Computed values

formula, space group, method, volumetric mass density [g cm⁻³], average nearest-neighbor distance [angstrom], lattice parameter a [angstrom], c [angstrom], avg. NN distance at the Pt site (9 neighbors) [angstrom]
SrPt2Al9, P6/mmm, r²SCAN, 5.187, 2.617, 8.148, 4.013, 2.572